Calculated properties

When CuAgGaBO₄ (space group I4̄) is calculated with PBEsol+D3(BJ), the density of states within about 0.4 eV of the Fermi level is 0.456 states/eV per atom.
When CuPt (space group Pmma) is calculated with WC, the density of states within about 0.4 eV of the Fermi level is 1.023 states/eV per atom.
When LaSc2In3 (space group P4/mmm) is calculated with vdW-DF-cx, the density of states within about 0.4 eV of the Fermi level is 0.805 states/eV per atom.
We ran MS-PBEl on ordered W₀.₅Mo₀.₅C (space group P6̄) and found that its density of states within about 0.4 eV of the Fermi level is 0.212 states/eV per atom.
When TaTiSi₄ (space group F222) is calculated with DFT-PBEsol, the density of states within about 0.4 eV of the Fermi level is 0.283 states/eV per atom, the highest zone-centre vibration of the computed cell is 428.7 cm⁻¹ and the energy of mixing from TiSi2 and TaSi2 in the Fddd structure is -19.79 meV/atom.
When WV₂ (space group I4₁/amd) is calculated with DFT-PBEsol, the density of states within about 0.4 eV of the Fermi level is 0.662 states/eV per atom.
When ordered Sn₁.₅Ge₀.₅C (space group I4̄m2) is calculated with hybrid DFT (HSE06), the density of states within about 0.4 eV of the Fermi level is 0.062 states/eV per atom.
When MoSi₅Sn₆ (space group P3m1) is calculated with DFT (r2SCAN) (remark: doubtful: two programs disagree under PBEsol), the density of states within about 0.4 eV of the Fermi level is 0.139 states/eV per atom and the largest spin moment on one atom is 2.064 μB.
When CaAgAuIn (space group F4̄3m) is calculated with GAM, the density of states within about 0.4 eV of the Fermi level is 0.417 states/eV per atom and the energy of mixing from CaAg2In and CaAu2In in the Fm-3m structure is -3.429 meV/atom.
We ran N12 on V₂FeNi₉ (space group Immm) and found that its density of states within about 0.4 eV of the Fermi level is 1.016 states/eV per atom, its spin polarisation near the Fermi level is -10.09 % and its largest spin moment on one atom is 2.580 μB.
When Ag6TeS6 (space group R-3m) is calculated with DFT (r2SCAN), the density of states within about 0.4 eV of the Fermi level is 0.341 states/eV per atom.
When Ta5VC6 (space group P-3m1) is calculated with r2SCAN-L, the density of states within about 0.4 eV of the Fermi level is 0.366 states/eV per atom.
We ran TM on ordered Hf₀.₂₅Zr₀.₇₅Ge (space group Cm) and found that its density of states within about 0.4 eV of the Fermi level is 0.379 states/eV per atom.
When MgHfIr₂ (space group Immm) is calculated with DFT-PBEsol, the density of states within about 0.4 eV of the Fermi level is 0.216 states/eV per atom.
We ran hybrid DFT (HSE06) on Pt4Pd4MgCd (space group C2/m) and found that its density of states within about 0.4 eV of the Fermi level is 0.596 states/eV per atom and its highest zone-centre vibration of the computed cell is 301.3 cm⁻¹.
We ran DFT (LDA) on RuRh₂In₂Ga (space group I4/mmm) and found that its density of states within about 0.4 eV of the Fermi level is 0.418 states/eV per atom.
When 1T-NbTe₂ (space group P3̄m1) is calculated with HSE06+D3(BJ), the density of states within about 0.4 eV of the Fermi level is 0.479 states/eV per atom and the highest zone-centre vibration of the computed cell is 282.5 cm⁻¹.
We ran AM05 on V₄Fe₃Co₃Al₂ (space group I4/mmm) and found that its density of states within about 0.4 eV of the Fermi level is 1.077 states/eV per atom, its spin polarisation near the Fermi level is 24.07 % and its largest spin moment on one atom is 1.222 μB.
When Nb₁₀SnPb (space group C2/m) ([100] axis strained uniaxially by -0.75%) is calculated with HSEsol, the density of states within about 0.4 eV of the Fermi level is 0.615 states/eV per atom, the energy relative to the unstrained cell is 0.568 meV/atom and the uniaxial stress, positive in tension is -1.159 GPa.
We ran AM05 on Pt₄Pd₆LiNi (space group I4/mmm) and found that its density of states within about 0.4 eV of the Fermi level is 1.422 states/eV per atom, its spin polarisation near the Fermi level is -11.61 % and its largest spin moment on one atom is 0.754 μB.
When ordered PdIn₀.₂₅Ga₀.₇₅Sn (space group P4̄3m) is calculated with DFT-PBEsol, the density of states within about 0.4 eV of the Fermi level is 0.363 states/eV per atom, the highest zone-centre vibration of the computed cell is 192.5 cm⁻¹ and the energy of mixing from PdInSn and PdGaSn in the F-43m structure is 6.300 meV/atom.
When HfSc₃Ta₄Ga₄ (space group I4mm) is calculated with hybrid DFT (HSE06), the density of states within about 0.4 eV of the Fermi level is 0.462 states/eV per atom.
When SnP (space group R3m) is calculated with DFT (LDA), the density of states within about 0.4 eV of the Fermi level is 0.113 states/eV per atom.
We ran DFT-PBEsol on BaCaCu2AsP (space group C2/m) and found that its density of states within about 0.4 eV of the Fermi level is 0.186 states/eV per atom.